DFT results

DFT (PBE) run on Mg3Zn2O5 (I4/mmm, No. 139), 10 GPa finished: volume change = -5.480 %
DFT-LDA run on HTaO3 (R-3c, No. 167) (remark: doubtful: it includes the strain energy of another functional's geometry) finished: formation energy per atom = -2.54 eV atom⁻¹
DFT (PBEsol) run on TaNiSi (F-43m, No. 216) finished: V/N = 14.7 Å³ per atom
DFT (r2SCAN) run on W3Nb3PtAg (Pmmm, No. 47) finished: V/N = 16.7 Å³ per atom
DFT (r2SCAN) run on Ag5CuSn2 (Immm, No. 71) finished: theoretical energy band gap = 0.00 eV
GFN1-xTB (tight binding) run on GaAl2PAs2 (P3m1, No. 156), 2 GPa finished: V/N = 21.5 Å³ per atom
AM05 run on Hf3Se5S, 2D form, biaxial strain ε∥ = +2.4% finished: ionization potential (IP) = 5.84 eV
DFT (r2SCAN) run on Bi2IrAlO6 (P4/mmm, No. 123) finished: formation energy per atom = -1.36 eV atom⁻¹
DFT-LDA run on Hg2Cd2SeSTe2 (Pmm2, No. 25) finished: crystal density = 6.962 g/cm³, average nearest-neighbor distance = 2.627 Å, lattice constant a = 4.381 Å, b lattice parameter = 17.56 Å, c-axis lattice parameter = 6.154 Å, mean distance d_avg of the 4 nearest atoms from the Cd site = 2.672 Å
PBE0@PBE run on Cd3Mg3S5Te (P3m1), +6.75% shear strain between [0001] and [1-100] finished: theoretical energy band gap = 1.65 eV
DFT (r2SCAN) run on NaLaTi2O6 (I-42m) (remark: doubtful) finished: harmonic mean of the directional hole effective masses = 1.957 m₀
hybrid DFT (HSE06) run on PdO8ICl (R3, No. 146), at the lattice parameters of NiO8ICl finished: theoretical energy band gap = 0.00 eV